First-principles data

compound, space group, case, method, remark, result
YScO3, Pnma, +1% uniaxial strain along [100], SevenNet-0+D3(BJ) (machine-learned potential), -, V/N 12 Å3/atom
gold trichloride, "P21/c, #14", -, evGW0@PBEsol, -, calculated smallest valence-to-conduction band gap at the same k-point 3.342 eV
methylammonium hexafluorosilicate, "C2/c, #15", -, GW (G₀W₀@r2SCAN), -, calculated VBM–CBM gap 11.3 eV
AlGaP2Te4Se4, P1, "+1% uniaxial strain along [100], other dimensions held", HISS, -, calculated smallest valence-to-conduction band gap at the same k-point 1.782 eV; orientationally averaged effective hole mass (harmonic average) 0.745 m_e
SbH3, Ama2, -, vdW-DF-cx, -, V/N 18 Å3/atom
Rh3NiAl6, Amm2, -, HISS, -, calculated VBM–CBM gap 0.0 eV
Bi2S2Te, "I4/mmm, #139", -, DFT (PBEsol), -, V/N 27 Å3/atom
CoAg3C6N6, "P-31m, #162", -, PBEsol+U, -, calculated smallest valence-to-conduction band gap at the same k-point 3.388 eV
NiPd3Au3Al, "C222, #21", -, SevenNet-0 (machine-learned potential), doubtful: it relaxed to a cell whose proportions differ from the given one's by over 8%, G_Hill 25.65 GPa; VRH Young's modulus 72.90 GPa; highest Γ-point phonon frequency of the simulation cell 249.6 1/cm; E − E(C2/c ordering) -9.213 meV atom⁻¹; Hill-averaged Poisson ratio 0.421; longitudinal wave velocity of the polycrystalline aggregate 3.777 km/s
BaPdP, "P63/mmc, #194", -, HSE06 hybrid DFT, -, mean density of states in a window of roughly ±0.2 eV centred on EF 0.330 states/eV per atom
SrTiV2O8, "P-3m1, #164", +1.2% biaxial strain in the (11-20) plane, r2SCAN meta-GGA, -, V/N 15 Å3/atom
Pb2ZrHfO6, "P4mm, #99", -, DFT (PBEsol), -, V/N 14 Å3/atom
RbPbRhF6, "F-43m, #216", at 4 GPa, OFR2, -, orientationally averaged effective hole mass (harmonic average) 4.693 m_e
Cd3MgS2Se2, "R-3m, #166", -, MACE-MPA-0 (machine-learned potential), -, elastic stiffness coefficient c44 30.05 GPa; Hill-averaged Poisson ratio 0.297; longitudinal wave velocity of the polycrystalline aggregate 4.337 km/s; vt (polycrystal) 2.331 km/s; Debye temperature derived from elastic moduli 278.3 K
BaHfSe3, Amm2, -, DFT-LDA, -, E_f -1.6 eV/atom
CuNCO, "Cmcm, #63", -, GW (G₀W₀@r2SCAN), -, calculated smallest valence-to-conduction band gap at the same k-point 3.242 eV
C14H8Te2, P21/c, -, HSE06+D3(BJ), -, V/N 13 Å3/atom
In8Al2P8BiSb, "Pm, #6", +1% biaxial strain in the (010) plane, r2SCAN meta-GGA, -, V/N 27 Å3/atom
In3PAs2, I-4m2, -, GFN1-xTB (tight binding), -, G_Hill 16.73 GPa; VRH Young's modulus 45.75 GPa; elastic stiffness coefficient c11 83.55 GPa; elastic stiffness coefficient c12 38.72 GPa; elastic stiffness coefficient c13 49.51 GPa; elastic stiffness coefficient c33 73.45 GPa
WMoS3Se, -, "two-dimensional (2D) nanosheet, +2% uniaxial strain in its plane, at right angles to a shortest lattice vector, other dimensions held", Stillinger-Weber (force field), -, lowest ω_opt(Γ) (< 0 if imaginary) 129.0 1/cm
ZrTiV3Ni, "R3m, #160", on the lattice of ZrTiV3Ir, HSE03, -, calculated VBM–CBM gap 0.0 eV
Sn3As4, "P-43m, #215", at 2 GPa, DFT (PBEsol), -, V/N 26 Å3/atom
WTi2Ge2Si4, "C2/m, #12", -, PET-MAD-S 1.6 (machine-learned potential), -, G_Hill 100.6 GPa; VRH Young's modulus 242.2 GPa; Hill-averaged Poisson ratio 0.203; longitudinal wave velocity of the polycrystalline aggregate 6.256 km/s; vt (polycrystal) 3.819 km/s; Debye temperature derived from elastic moduli 516.5 K
BeCdHgSe3, P3m1, +0.5% biaxial strain in the (0001) plane, r2SCAN meta-GGA, -, calculated smallest valence-to-conduction band gap at the same k-point 0.717 eV